compound & space group & theory & exfoliation energy without relaxing the layer [meV/Å²] & layer spacing in the crystal [Å] & shortest contact between layers [Å] \\
\hline
CuI2Cl & P21/m & r²SCAN+rVV10 & 34.1 & 4.90 & 3.14 \\
C7H6AgN5 & P21/c & r²SCAN+rVV10 & 58.1 & 9.18 & 2.04 \\
NaH$_2$AsO$_4$·H$_2$O & P2$_1$/m & r²SCAN+rVV10 & 146.1 & 5.35 & 1.57 \\
AsTeSe$_3$ & P2$_1$/m & r²SCAN+rVV10 & 39.6 & 4.68 & 3.05 \\
Na2Ir(OH)6 & P-1 & r²SCAN+rVV10 & 39.8 & 4.61 & 1.98 \\
BaBi$_2$F$_{12}$ & P1 & r²SCAN+rVV10 & 38.6 & 8.47 & 2.64 \\
Sm$_2$(C$_4$O$_4$)$_3$·4H$_2$O & P2$_1$/c & r²SCAN+rVV10 & 91.7 & 8.23 & 1.67 \\
C$_{18}$H$_{20}$Cu$_2$I$_2$N$_2$O$_4$S$_2$ & P-1 & r²SCAN+rVV10 & 14.9 & 5.55 & 2.34 \\
C$_{12}$H$_{12}$NaO$_{12}$Sm & C222$_1$ & r²SCAN+rVV10 & 240.4 & 15.22 & 1.59 \\
WO(Se$_2$O$_5$)(SeO$_3$) & Cc & r²SCAN+rVV10 & 39.8 & 6.25 & 2.66 \\
AuCa$_{6}$N & C2/m & r²SCAN+rVV10 & 67.6 & 5.66 & 3.97 \\
PtAlSe$_4$ & P2/m & r²SCAN+rVV10 & 36.1 & 5.50 & 3.08 \\
C$_{24}$H$_{18}$Cu$_2$I$_2$N$_4$O$_3$ & C2 & r²SCAN+rVV10 & 18.2 & 5.39 & 2.35 \\
C$_{12}$H$_{12}$NaO$_{12}$Y & C222$_1$ & r²SCAN+rVV10 & 245.1 & 15.15 & 1.59 \\
SrBi$_5$O$_9$ & P1 & r²SCAN+rVV10 & 59.4 & 9.52 & 2.71 \\
CuHgSCl & Pmma & r²SCAN+rVV10 & 50.6 & 8.88 & 2.93 \\
TlMgPO$_4$·6H$_2$O & Pmn2$_1$ & r²SCAN+rVV10 & 216.0 & 6.09 & 1.59 \\
BaSr3Pd & P-1 & r²SCAN+rVV10 & 51.4 & 7.56 & 4.40 \\
AgC3O2N4H3 & P-1 & r²SCAN+rVV10 & 29.0 & 4.59 & 2.12 \\
KMgAsO4·6H2O & Pmn21 & r²SCAN+rVV10 & 192.3 & 6.21 & 1.60 \\
K$_3$Na$_8$Fe(NO$_3$)$_2$(SO$_4$)$_6$·6H$_2$O & R-3 & r²SCAN+U+rVV10 & 72.2 & 8.24 & 1.75 \\
KMgPO$_4$·6H$_2$O & Pmn2$_1$ & r²SCAN+rVV10 & 212.0 & 6.10 & 1.58 \\
C$_4$H$_{10}$BaN$_8$O$_6$ & P-1 & r²SCAN+rVV10 & 234.7 & 10.83 & 1.68 \\
Ba(OH)2·H2O & Pmc21 & r²SCAN+rVV10 & 163.1 & 6.26 & 1.63 \\
C10H9CdNO8 & P-1 & r²SCAN+rVV10 & 25.6 & 10.79 & 1.79 \\
RbHg3Cl7 & C2/m & r²SCAN+rVV10 & 49.6 & 5.39 & 3.02 \\
CaZn(TeO3)2 & C2/c & r²SCAN+rVV10 & 26.8 & 6.82 & 2.79 \\
C5H4AgN2O6Re & P21/c & r²SCAN+rVV10 & 37.9 & 5.89 & 1.60 \\
CaAu$_2$SiTe$_4$ & I222 & r²SCAN+rVV10 & 25.4 & 4.52 & 3.44 \\
CuPdS$_6$ & P-1 & r²SCAN+rVV10 & 33.0 & 5.36 & 2.86 \\
Zn$_2$(BO$_3$)(OH)·H$_2$O & P1 & r²SCAN+rVV10 & 134.2 & 5.80 & 1.67 \\
C7H14Ag2N4S2 & P-1 & r²SCAN+rVV10 & 25.9 & 6.23 & 2.14 \\